Simulation summary

Q: What does r²SCAN+U, scaled to measurement give for ferroelectric LiTaO3 [R3c] (ion: Mn4+)?
A: The r2SCAN+U ²E → ⁴A₂ transition energy of Mn⁴⁺ is 1.84 eV.